clean amorphous Al₂O₃ surface, surface Al atom (bonded to 3 O; 0.5 Å below the surface's top heavy atom) by HSE06 ΔSCF on r2SCAN+rVV10 geometries (remark: one small patch, and a learned potential made the glass; its calibration, in a metal, may not carry over) -> Al 2p3/2 binding energy (referenced to the vacuum level, calibrated to one measured line) 79.98 eV